In5P2AsSb2 in Cm, neutral In vacancy (next to 2 As and 2 P), 30-atom cell, from the pure elements / r²SCAN+SOC (remark: doubtful: it includes the strain energy of another functional's geometry) / defect formation energy: 3.93 eV
Sr2Sb2Te in I4/mmm, (101) surface, 12.5 Å film / hybrid DFT (HSE06) / theoretical smallest direct gap: 0.325 eV
TiHfSi in Pnma, No. 62 / TPSS / density of states within about 0.4 eV of the Fermi level: 0.926 states/eV per atom
Hf3Ba2O8 in C2/m, No. 12 / DFT-PBEsol / shear modulus (Hill average): 43.01 GPa / Young's modulus (Hill average): 114.6 GPa / Poisson's ratio (Hill average): 0.332 / longitudinal speed of sound in a polycrystal: 4.782 km/s / transverse speed of sound in a polycrystal: 2.396 km/s